DFT results

Tm3Pd4Ge4 in Immm, #71
functional: r2SCAN
remark: 4f moments left out
magnetic moment: 0.00 μB per atom